Relaxed structures from a DFT study of interstitial O near the interface of SiO2 on Si(111)

They can include metastable forms and reference structures, such as a clean host or a free molecule. Learned potentials proposed many of the starting structures, and made any amorphous part.

A periodic cell (H6O86Si182, charge -2), relaxed in r2SCAN:
274
Lattice="11.5491 0 0 0 13.3358 0 -0.2515 0.7446 30.4363" pbc="T T T"
Si 9.506 3.627 0.564
Si 7.581 0.204 0.658
Si 11.409 0.288 0.708
Si -0.005 6.906 0.738
Si 3.714 6.94 0.745
Si 1.818 10.285 0.727
Si 5.577 10.338 0.715
Si 9.558 10.268 0.68
Si 3.746 0.395 0.799
Si 1.913 3.458 0.758
Si 5.631 3.604 0.826
Si 7.58 6.857 0.848
Si 7.609 2.468 1.396
Si 7.562 9.172 1.355
Si 11.418 2.513 1.452
Si 1.859 5.724 1.496
Si 9.575 5.811 1.482
Si 11.46 9.142 1.495
Si 3.717 9.159 1.529
Si 1.817 12.527 1.451
Si 5.642 12.53 1.518
Si 9.511 12.478 1.488
Si 5.623 5.824 1.583
Si 3.78 2.506 1.766
Si 7.62 2.477 3.79
Si 11.444 2.498 3.831
Si 9.562 5.81 3.841
Si 11.453 9.146 3.848
Si 7.595 9.164 3.759
Si 1.823 12.503 3.825
Si 9.524 12.485 3.843
Si 1.848 5.78 3.859
Si 5.661 5.828 3.916
Si 3.748 9.158 3.874
Si 5.667 12.505 3.871
Si 3.764 2.492 4.056
Si 9.531 1.373 4.616
Si 7.622 4.702 4.596
Si 11.467 4.7 4.65
Si 1.829 8.018 4.616
Si 9.514 8.046 4.598
Si 5.691 8.064 4.63
Si 3.741 11.387 4.639
Si 7.599 11.366 4.607
Si 11.456 11.375 4.615
Si 1.8 1.365 4.667
Si 5.722 1.372 4.677
Si 3.76 4.726 4.727
Si 1.819 1.359 7.024
Si 5.716 1.365 7.021
Si 9.54 1.371 6.979
Si 7.634 4.71 6.958
Si 11.477 4.704 6.999
Si 1.845 8.028 6.97
Si 9.536 8.043 6.971
Si 5.705 8.058 6.987
Si 3.758 11.379 7
Si 7.619 11.363 6.971
Si 11.461 11.372 6.975
Si 3.775 4.719 7.052
Si 1.831 10.247 7.749
Si 7.634 0.239 7.773
Si 11.444 0.243 7.791
Si 3.77 0.264 7.785
Si 1.849 3.59 7.781
Si 5.724 3.598 7.755
Si 9.548 3.594 7.75
Si 3.78 6.946 7.771
Si 7.62 6.928 7.766
Si 11.471 6.932 7.755
Si 5.696 10.274 7.771
Si 9.544 10.26 7.768
Si 1.876 3.592 10.125
Si 5.754 3.592 10.096
Si 9.57 3.596 10.1
Si -0.045 6.928 10.114
Si 3.8 6.928 10.117
Si 7.638 6.927 10.135
Si 1.842 10.233 10.103
Si 5.716 10.266 10.129
Si 9.563 10.26 10.137
Si 7.641 13.571 10.126
Si 3.787 0.259 10.152
Si 11.455 13.571 10.152
Si -0.059 2.48 10.867
Si 3.829 2.509 10.873
Si 7.667 2.458 10.88
Si 1.886 5.812 10.898
Si 5.713 5.796 10.901
Si 9.583 5.82 10.875
Si -0.075 9.131 10.936
Si 3.783 9.148 10.874
Si 7.643 9.154 10.916
Si 1.849 12.448 10.875
Si 5.718 12.476 10.929
Si 9.533 12.466 10.973
Si -0.027 2.49 13.205
Si 3.866 2.531 13.22
Si 7.7 2.453 13.229
Si 9.611 5.822 13.222
Si 3.783 9.142 13.214
Si 1.844 12.427 13.221
Si 1.917 5.81 13.26
Si 5.716 5.78 13.263
Si -0.08 9.118 13.313
Si 7.654 9.156 13.282
Si 5.721 12.467 13.297
Si 9.516 12.478 13.355
Si 1.936 1.357 13.804
Si 7.696 4.685 13.929
Si 5.711 8.022 13.944
Si 5.762 1.382 14.016
Si -0.013 4.704 14.003
Si 1.89 8.026 14.043
Si 3.782 11.342 14.018
Si 9.634 1.399 14.088
Si 9.532 7.999 14.118
Si -0.103 11.352 14.062
Si 3.804 4.71 14.179
Si 7.594 11.335 14.204
Si 2.043 1.34 16.08
Si 7.751 4.644 16.246
Si 5.677 7.957 16.261
Si 5.719 1.42 16.359
Si 0.071 4.757 16.35
Si 1.917 8.049 16.4
Si 3.75 11.328 16.366
Si 11.37 11.355 16.419
Si 9.913 1.526 16.451
Si 9.493 7.94 16.512
Si 3.81 4.699 16.634
Si 7.462 11.206 16.629
Si 0.238 13.602 17.001
Si 3.847 13.572 17.029
Si 1.858 3.424 17.143
Si 1.772 10.284 17.09
Si 5.854 3.632 17.164
Si 9.721 3.75 17.223
Si 7.472 6.769 17.161
Si -0.003 6.96 17.165
O 8.812 0.621 17.251
Si 3.844 6.997 17.323
Si 5.507 10.047 17.27
Si 9.472 10.15 17.321
Si 7.294 13.426 17.377
H 3.777 13.628 18.508
O 0.623 13.719 18.62
O 1.538 2.957 18.719
O 6.944 6.451 18.729
O 1.679 10.321 18.732
O 6.201 3.843 18.78
O 9.792 3.954 18.877
O 4.115 7.386 18.941
O 5.225 9.789 18.906
O 9.531 9.887 18.973
O 6.985 13.611 18.987
Si 1.197 1.591 19.525
Si 0.168 6.863 19.495
Si 6.6 5.15 19.659
H 1.198 5.879 19.903
Si 4.514 8.677 19.872
O 10.248 6.331 20.044
O 0.584 8.324 20.13
Si 9.561 4.857 20.209
Si 1.615 9.586 20.154
O 8.003 11.591 20.201
Si 7.899 13.191 20.239
O 9.378 0.514 20.266
O 2.524 1.077 20.294
Si 8.908 10.28 20.408
O 7.966 4.893 20.493
O 0.064 1.863 20.645
O 3.126 9.168 20.55
O 5.331 5.34 20.67
O 7.967 9.156 21.089
O 5.499 8.446 21.167
O 1.132 10.695 21.224
Si 10.521 0.896 21.343
O 10.223 4.215 21.523
O 10.08 10.558 21.465
O 4.763 1.349 21.583
O 7.204 13.662 21.594
Si 3.159 1.438 21.718
O 11.234 12.879 21.87
Si -0.144 11.279 22.007
Si 6.679 9.123 22.07
O 2.715 2.938 22.157
Si 5.181 5.479 22.273
Si 5.985 0.814 22.484
O 9.931 1.802 22.564
O 1.365 6.799 22.582
O 6.279 10.603 22.61
O 6.617 6.08 22.687
Si 10.419 3.334 22.848
O 3.914 6.391 22.75
H 0.597 7.245 22.942
O 2.619 13.747 22.86
O 5.117 4.069 23.067
O 0.402 3.308 23.283
O 5.465 12.93 23.378
O 6.548 1.947 23.471
Si 1.971 3.345 23.544
O 7.046 8.392 23.493
Si 2.525 6.315 23.606
O 0.012 10.885 23.554
Si 5.999 11.516 23.913
Si 6.986 6.869 24.031
O 9.67 4.014 24.097
O 2.392 4.784 24.078
Si 5.962 3.259 24.177
Si 2.26 0.674 24.427
O 8.395 6.316 24.637
O 2.363 2.264 24.682
O 0.734 13.585 24.686
O 7.207 4.039 24.815
O 4.801 10.966 24.843
O 7.305 11.729 24.862
H 9.843 13.076 24.878
O 2.353 7.135 25.003
Si 0.697 10.575 24.969
O 2.281 10.847 24.967
Si 8.628 4.75 25.06
O 5.756 6.568 25.066
O 0.55 9.006 25.275
O 4.976 2.891 25.396
O 3.297 13.205 25.368
Si 3.531 11.619 25.609
Si 11.087 13.05 25.643
Si 1.449 7.931 26.086
O -0.009 11.536 26.061
Si 7.514 11.975 26.457
O 9.086 4.651 26.605
Si 5.71 6.259 26.664
O 7.489 13.546 26.827
O 8.922 11.305 26.899
Si 5.059 3.261 26.968
O 0.325 7.13 26.958
O 10.927 13.964 26.952
O 5.8 4.703 27.081
O 7.015 7.049 27.147
O 2.459 8.595 27.166
O 3.735 11.421 27.201
O 4.335 6.788 27.289
O 6.341 11.257 27.272
O 3.6 3.339 27.623
O 5.876 2.109 27.736
O 8.441 2.424 27.788
O 10.902 3.147 27.799
O 10.611 9.376 27.784
O 1.54 1.774 27.915
Si 9.391 3.712 27.896
Si 7.275 1.346 27.964
Si 3.733 8.082 28.032
O 4.881 9.213 28.033
Si 5.002 10.822 28.026
Si -0.059 1.656 28.052
O 9.445 7.055 28.08
Si 10.887 7.788 28.078
Si 9.295 10.28 28.096
O 8.051 9.246 28.247
Si 7.948 7.635 28.298
Si 2.65 2.637 28.718
O 9.188 4.441 29.327
O 7.304 0.72 29.446
O 11.057 1.079 29.491
O -0.01 7.616 29.533
O 3.324 7.699 29.529
O 9.454 11.115 29.461
O 5.051 11.351 29.534
O 3.478 1.575 29.626
O 1.93 3.809 29.59
O 7.245 7.224 29.671
H 1.58 10.99 29.668
H 5.208 4.367 29.78

A periodic cell (H6O86Si182), relaxed in r2SCAN:
274
Lattice="11.5491 0 0 0 13.3358 0 -0.2515 0.7446 30.4363" pbc="T T T"
Si 7.602 0.189 0.649
Si 9.538 3.619 0.566
Si 11.434 0.269 0.688
Si 1.946 3.444 0.734
Si 0.026 6.895 0.729
Si 3.744 6.927 0.73
Si 1.847 10.272 0.712
Si 5.601 10.329 0.69
Si 9.584 10.256 0.664
Si 3.776 0.384 0.782
Si 5.663 3.595 0.807
Si 7.611 6.846 0.841
Si 7.586 9.162 1.339
Si 7.635 2.457 1.381
Si 11.451 2.497 1.434
Si 1.844 12.514 1.434
Si 1.889 5.711 1.481
Si 9.604 5.804 1.481
Si 3.745 9.148 1.514
Si 11.486 9.133 1.481
Si 5.665 12.516 1.51
Si 9.535 12.466 1.474
Si 5.65 5.813 1.571
Si 3.811 2.497 1.747
Si 7.61 9.158 3.744
Si 7.635 2.471 3.774
Si 11.464 2.491 3.812
Si 1.865 5.773 3.844
Si 9.579 5.804 3.836
Si 11.471 9.141 3.833
Si 1.841 12.497 3.809
Si 9.54 12.478 3.827
Si 5.675 5.822 3.903
Si 3.766 9.152 3.859
Si 5.682 12.497 3.861
Si 3.783 2.488 4.036
Si 9.543 1.37 4.6
Si 7.631 4.698 4.589
Si 11.481 4.694 4.642
Si 1.842 8.015 4.607
Si 9.527 8.043 4.59
Si 5.704 8.059 4.624
Si 3.752 11.382 4.633
Si 7.612 11.361 4.6
Si 11.47 11.372 4.605
Si 1.816 1.363 4.656
Si 5.733 1.368 4.669
Si 3.77 4.72 4.723
Si 7.63 4.711 6.949
Si 1.825 1.364 7.013
Si 5.719 1.367 7.013
Si 9.542 1.375 6.961
Si 3.773 4.717 7.049
Si 11.479 4.705 6.991
Si 1.848 8.03 6.962
Si 9.539 8.044 6.963
Si 5.706 8.057 6.981
Si 3.762 11.381 6.993
Si 7.624 11.364 6.963
Si 11.467 11.374 6.964
Si 9.541 3.599 7.743
Si 7.634 0.245 7.765
Si 3.771 0.267 7.787
Si 11.443 0.252 7.777
Si 1.841 3.592 7.791
Si 5.718 3.599 7.763
Si 3.776 6.947 7.775
Si 7.619 6.931 7.766
Si 11.47 6.935 7.756
Si 1.831 10.252 7.751
Si 5.696 10.275 7.772
Si 9.547 10.263 7.766
Si 7.625 0.25 10.115
Si 11.437 0.257 10.133
Si 1.845 3.6 10.138
Si 5.727 3.603 10.107
Si 9.541 3.61 10.089
Si -0.062 6.94 10.117
Si 3.781 6.939 10.122
Si 7.621 6.939 10.133
Si 1.829 10.249 10.106
Si 5.702 10.277 10.131
Si 9.553 10.271 10.134
Si 3.772 0.272 10.154
Si 3.796 2.522 10.893
Si 7.641 2.471 10.886
Si 11.443 2.495 10.878
Si 1.862 5.824 10.918
Si 5.691 5.812 10.915
Si 9.56 5.833 10.881
Si -0.089 9.147 10.948
Si 3.766 9.161 10.885
Si 7.63 9.169 10.918
Si 1.819 12.471 10.871
Si 5.705 12.493 10.936
Si 9.517 12.486 10.959
Si -0.104 2.504 13.218
Si 7.66 2.471 13.235
Si 3.816 2.554 13.241
Si 9.584 5.838 13.228
Si 3.763 9.164 13.226
Si 1.805 12.464 13.212
Si 1.882 5.827 13.283
Si 5.69 5.807 13.276
Si -0.095 9.139 13.327
Si 7.644 9.171 13.28
Si 5.707 12.499 13.303
Si 9.49 12.498 13.333
Si 1.864 1.395 13.81
Si 7.668 4.704 13.94
Si 5.716 1.415 14.03
Si -0.054 4.716 14.029
Si 5.7 8.055 13.958
Si 3.748 11.385 13.988
Si 9.562 1.395 14.132
Si 1.871 8.046 14.069
Si 9.516 8.015 14.128
Si 11.41 11.38 14.068
Si 3.773 4.738 14.196
Si 7.586 11.354 14.194
Si 1.828 1.449 16.084
Si 7.717 4.641 16.255
Si 5.74 7.983 16.27
Si 3.439 11.548 16.29
Si 5.698 1.43 16.376
Si -0.028 4.759 16.379
Si 1.904 8.076 16.425
Si 11.275 11.393 16.425
Si 9.573 1.423 16.536
Si 9.487 7.947 16.52
Si 3.779 4.75 16.649
Si 7.589 11.337 16.613
Si 3.69 13.734 16.972
Si 1.63 10.322 17.073
Si 0.036 13.644 17.07
Si 1.791 3.51 17.163
Si 5.819 3.653 17.177
Si 7.49 6.757 17.161
Si -0.023 6.964 17.182
Si 7.578 13.642 17.209
Si 9.635 3.689 17.258
Si 3.877 7.063 17.346
Si 9.473 10.149 17.313
O 4.487 10.795 17.29
Si 5.855 9.974 17.468
H 3.635 13.673 18.45
O 0.564 0.461 18.636
O 1.529 3.008 18.732
O 6.955 6.466 18.72
O 1.636 10.362 18.713
O 7.408 0.488 18.838
O 6.199 3.871 18.781
O 9.777 3.933 18.895
O 4.183 7.4 18.957
O 9.512 9.885 18.954
O 5.75 9.547 19.055
Si 1.216 1.639 19.544
Si 0.255 6.827 19.505
Si 6.617 5.172 19.667
H 1.291 5.816 19.822
Si 4.698 8.635 19.922
O 10.353 6.282 20.091
O 0.774 8.269 20.107
Si 1.736 9.592 20.122
O 8.009 11.639 20.137
Si 9.587 4.841 20.238
Si 8.048 13.247 20.191
O 2.559 1.105 20.266
O 9.559 13.777 20.345
O 3.306 9.307 20.415
Si 8.923 10.331 20.395
O 7.991 4.936 20.484
O 0.145 1.904 20.719
O 5.362 5.369 20.684
O 8.027 9.202 21.123
O 1.225 10.627 21.249
O 5.555 8.364 21.294
Si 10.67 0.873 21.431
O 10.142 10.667 21.379
O 4.794 1.376 21.544
O 7.234 13.766 21.452
O 10.18 4.149 21.552
Si 3.195 1.457 21.7
O -0.105 12.875 21.907
Si -0.05 11.261 21.995
Si 6.756 9.105 22.124
O 2.751 2.952 22.152
Si 5.229 5.499 22.293
Si 6.04 0.845 22.413
O 1.408 6.757 22.589
O 6.328 10.584 22.627
O 10.054 1.749 22.655
O 6.676 6.081 22.702
O 3.963 6.41 22.765
O 2.669 13.759 22.842
Si 10.466 3.314 22.891
H 0.619 7.165 22.952
O 5.159 4.08 23.069
O 0.457 3.405 23.278
O 5.555 12.938 23.295
O 6.605 1.96 23.419
Si 2.024 3.366 23.548
O 7.162 8.384 23.537
O 0.029 10.825 23.537
Si 2.579 6.309 23.622
Si 6.045 11.537 23.895
O 9.711 3.964 24.148
O 2.489 4.781 24.111
Si 7.055 6.857 24.052
Si 6.006 3.247 24.16
Si 2.29 0.677 24.406
O 2.38 2.263 24.674
O 8.453 6.287 24.663
O 0.765 13.578 24.662
O 7.239 4.021 24.828
O 4.835 11.007 24.819
O 2.31 10.844 24.948
O 7.341 11.747 24.857
H 9.87 13.068 24.855
O 2.393 7.139 25.01
Si 0.726 10.559 24.956
Si 8.663 4.72 25.084
O 5.806 6.567 25.067
O 0.58 8.998 25.292
O 5.021 2.847 25.375
O 3.323 13.211 25.355
Si 3.556 11.626 25.589
Si 11.117 13.043 25.615
O 0.018 11.531 26.038
Si 1.484 7.925 26.091
Si 7.549 11.972 26.45
O 9.104 4.627 26.635
Si 5.741 6.243 26.658
O 7.534 13.54 26.834
Si 5.09 3.237 26.942
O 8.952 11.291 26.892
O 10.952 13.956 26.929
O 0.364 7.116 26.965
O 5.813 4.685 27.067
O 7.048 7.021 27.159
O 2.489 8.592 27.177
O 3.764 11.415 27.182
O 4.37 6.782 27.287
O 6.375 11.253 27.268
O 3.627 3.309 27.597
O 5.909 2.101 27.734
O 10.938 3.13 27.822
O 10.644 9.364 27.79
O 1.567 1.743 27.92
O 8.48 2.401 27.853
Si 9.427 3.693 27.916
Si 7.301 1.331 27.969
Si -0.033 1.632 28.039
Si 3.769 8.076 28.023
O 4.914 9.21 28.041
Si 5.029 10.82 28.006
O 9.481 7.041 28.088
Si 10.921 7.776 28.072
Si 9.324 10.266 28.085
Si 7.983 7.618 28.295
O 8.082 9.23 28.254
Si 2.683 2.616 28.695
O 9.232 4.442 29.342
O 7.303 14.024 29.45
O 11.082 1.041 29.479
O 0.022 7.606 29.534
O 3.362 7.684 29.525
O 9.482 11.105 29.455
O 5.071 11.353 29.521
O 3.516 1.565 29.618
O 1.97 3.793 29.577
O 7.284 7.207 29.676
H 1.611 10.974 29.656
H 5.241 4.361 29.763

A periodic cell (H6O86Si182), relaxed in r2SCAN:
274
Lattice="11.5491 0 0 0 13.3358 0 -0.2515 0.7446 30.4363" pbc="T T T"
Si 9.532 3.622 0.545
Si 7.607 0.197 0.637
Si 11.434 0.282 0.688
Si 1.941 3.449 0.739
Si 0.018 6.897 0.718
Si 3.736 6.933 0.725
Si 1.848 10.274 0.709
Si 5.6 10.33 0.693
Si 9.584 10.263 0.66
Si 3.772 0.386 0.775
Si 5.662 3.596 0.805
Si 7.604 6.848 0.831
Si 7.587 9.164 1.334
Si 7.637 2.461 1.378
Si 11.445 2.506 1.435
Si 1.842 12.518 1.429
Si 1.883 5.716 1.478
Si 9.599 5.804 1.469
Si 11.486 9.135 1.474
Si 3.745 9.15 1.516
Si 5.668 12.523 1.498
Si 9.536 12.472 1.47
Si 5.646 5.816 1.563
Si 3.81 2.498 1.745
Si 7.617 9.159 3.739
Si 7.643 2.472 3.772
Si 11.466 2.494 3.813
Si 1.869 5.775 3.841
Si 9.583 5.804 3.826
Si 11.476 9.142 3.828
Si 1.845 12.498 3.804
Si 9.546 12.481 3.824
Si 5.681 5.823 3.895
Si 3.771 9.152 3.859
Si 5.69 12.5 3.852
Si 3.789 2.487 4.034
Si 9.55 1.37 4.605
Si 7.638 4.699 4.585
Si 11.485 4.696 4.64
Si 1.847 8.016 4.605
Si 9.533 8.043 4.586
Si 5.712 8.059 4.62
Si 3.759 11.384 4.626
Si 7.618 11.363 4.595
Si 11.474 11.372 4.603
Si 1.821 1.363 4.653
Si 5.742 1.368 4.667
Si 3.777 4.721 4.715
Si 7.646 4.71 6.947
Si 1.835 1.36 7.012
Si 5.732 1.364 7.011
Si 9.554 1.371 6.968
Si 3.788 4.718 7.04
Si 11.49 4.705 6.989
Si 1.858 8.029 6.96
Si 9.549 8.043 6.961
Si 5.718 8.056 6.978
Si 3.773 11.38 6.987
Si 7.633 11.364 6.96
Si 11.475 11.373 6.963
Si 9.556 3.596 7.747
Si 1.841 10.251 7.746
Si 7.645 0.242 7.772
Si 11.456 0.246 7.788
Si 3.783 0.265 7.783
Si 1.857 3.592 7.779
Si 5.733 3.599 7.755
Si 3.788 6.947 7.77
Si 7.63 6.93 7.766
Si 11.48 6.934 7.754
Si 5.706 10.274 7.768
Si 9.555 10.262 7.767
Si 1.874 3.6 10.123
Si 5.75 3.6 10.097
Si 9.565 3.604 10.097
Si -0.049 6.937 10.115
Si 3.797 6.938 10.117
Si 7.635 6.936 10.135
Si 1.839 10.245 10.101
Si 5.713 10.274 10.127
Si 9.561 10.27 10.137
Si 7.641 13.581 10.126
Si 11.456 13.583 10.149
Si 3.787 0.266 10.15
Si -0.066 2.493 10.871
Si 3.822 2.518 10.882
Si 7.66 2.469 10.889
Si 1.88 5.822 10.908
Si 5.705 5.807 10.91
Si 9.575 5.83 10.883
Si -0.08 9.143 10.944
Si 3.776 9.161 10.88
Si 7.637 9.165 10.924
Si 1.845 12.46 10.883
Si 5.716 12.486 10.938
Si 9.529 12.479 10.981
Si -0.04 2.507 13.208
Si 3.855 2.544 13.229
Si 7.689 2.469 13.239
Si 9.599 5.836 13.23
Si 3.772 9.159 13.221
Si 1.837 12.443 13.228
Si 1.904 5.823 13.27
Si 5.703 5.795 13.271
Si -0.089 9.134 13.322
Si 7.643 9.172 13.291
Si 5.714 12.482 13.307
Si 9.507 12.492 13.364
Si 1.92 1.375 13.817
Si 7.682 4.702 13.941
Si 5.748 1.396 14.03
Si -0.028 4.72 14.017
Si 5.697 8.039 13.957
Si 3.771 11.361 14.033
Si 9.621 1.416 14.098
Si 1.878 8.041 14.057
Si 9.519 8.016 14.128
Si -0.114 11.37 14.075
Si 3.787 4.724 14.194
Si 7.582 11.351 14.223
Si 2.022 1.358 16.092
Si 7.73 4.661 16.257
Si 5.654 7.971 16.273
Si 5.699 1.437 16.372
Si 0.051 4.779 16.364
Si 1.897 8.068 16.413
Si 3.732 11.349 16.38
Si 11.351 11.373 16.432
Si 9.897 1.545 16.465
Si 9.475 7.956 16.521
Si 7.442 11.22 16.65
Si 3.787 4.715 16.651
Si 0.22 13.619 17.016
Si 3.825 13.593 17.04
Si 1.754 10.303 17.103
O 8.793 0.624 17.233
Si 1.835 3.44 17.157
Si 5.835 3.649 17.176
Si 9.7 3.769 17.233
Si 7.452 6.786 17.171
Si -0.022 6.981 17.178
Si 3.822 7.014 17.337
Si 5.485 10.061 17.282
Si 9.456 10.161 17.335
Si 7.274 13.442 17.392
H 3.752 13.653 18.517
O 0.616 13.735 18.623
O 1.515 2.97 18.724
O 6.928 6.465 18.731
O 1.664 10.337 18.737
O 6.193 3.86 18.782
O 9.777 3.975 18.878
O 4.095 7.405 18.945
O 5.201 9.805 18.909
O 9.53 9.878 18.974
O 6.972 13.641 18.993
Si 1.185 1.605 19.542
Si 0.154 6.883 19.513
Si 6.589 5.165 19.671
H 1.19 5.897 19.899
Si 4.496 8.694 19.887
O 10.232 6.349 20.043
O 0.567 8.346 20.133
O 7.998 11.596 20.145
Si 9.552 4.873 20.22
Si 1.598 9.607 20.168
Si 7.891 13.194 20.24
O 9.365 0.525 20.267
O 2.517 1.091 20.293
Si 8.898 10.29 20.407
O 7.957 4.907 20.495
O 0.045 1.874 20.648
O 3.108 9.186 20.557
O 5.318 5.353 20.669
O 7.951 9.171 21.082
O 5.488 8.461 21.168
O 1.112 10.722 21.224
Si 10.501 0.911 21.354
O 10.226 4.231 21.522
O 10.061 10.585 21.464
O 4.765 1.339 21.572
O 7.196 13.624 21.603
Si 3.163 1.442 21.719
O 11.216 12.898 21.885
Si -0.162 11.298 22.018
Si 6.668 9.14 22.073
O 2.726 2.944 22.155
Si 5.174 5.493 22.277
Si 5.984 0.814 22.485
O 9.908 1.824 22.564
O 1.354 6.808 22.576
O 6.268 10.623 22.601
O 6.613 6.1 22.678
O 3.905 6.404 22.742
Si 10.422 3.348 22.849
H 0.575 7.227 22.949
O 2.62 13.751 22.858
O 5.117 4.085 23.069
O 0.407 3.298 23.268
O 6.564 1.966 23.437
O 5.462 12.95 23.404
Si 1.974 3.349 23.541
O 7.04 8.409 23.492
Si 2.518 6.322 23.598
O -0.001 10.89 23.559
Si 5.994 11.526 23.914
Si 6.986 6.884 24.025
O 9.691 4.044 24.098
O 2.385 4.792 24.073
Si 5.976 3.266 24.161
Si 2.26 0.68 24.425
O 8.393 6.333 24.635
O 2.367 2.27 24.68
O 0.731 13.594 24.679
O 7.22 4.047 24.801
O 4.801 10.969 24.846
O 7.309 11.723 24.855
H 9.839 13.075 24.874
O 2.358 7.145 24.994
Si 0.694 10.579 24.969
O 2.279 10.846 24.962
Si 8.634 4.767 25.053
O 5.757 6.575 25.058
O 0.545 9.01 25.279
O 5.001 2.878 25.385
O 3.289 13.207 25.371
Si 3.527 11.621 25.604
Si 11.087 13.053 25.633
Si 1.454 7.935 26.076
O -0.006 11.543 26.062
Si 7.524 11.972 26.445
O 9.089 4.657 26.602
Si 5.715 6.26 26.652
O 7.508 13.544 26.818
O 0.335 7.123 26.949
O 8.929 11.297 26.891
O 10.925 13.969 26.944
Si 5.082 3.258 26.952
O 5.812 4.704 27.071
O 7.016 7.057 27.143
O 2.461 8.595 27.164
O 3.737 11.421 27.199
O 4.34 6.783 27.286
O 6.352 11.26 27.271
O 3.621 3.332 27.61
O 5.899 2.114 27.735
O 8.466 2.42 27.795
O 10.923 3.154 27.794
O 10.624 9.37 27.784
Si 7.295 1.344 27.949
O 1.554 1.766 27.906
Si 9.41 3.714 27.88
Si -0.046 1.659 28.033
Si 3.74 8.081 28.016
O 4.889 9.212 28.033
Si 5.008 10.821 28.01
O 9.454 7.05 28.072
Si 10.897 7.78 28.061
Si 9.308 10.276 28.085
Si 7.959 7.632 28.285
O 8.065 9.244 28.265
Si 2.67 2.627 28.694
O 9.213 4.441 29.32
O 7.324 14.047 29.434
O 11.076 1.083 29.481
O 0.002 7.602 29.521
O 3.335 7.696 29.52
O 9.48 11.117 29.451
O 5.061 11.348 29.525
O 3.499 1.567 29.611
O 1.956 3.798 29.581
O 7.267 7.207 29.665
H 1.617 10.975 29.653
H 5.242 4.358 29.761
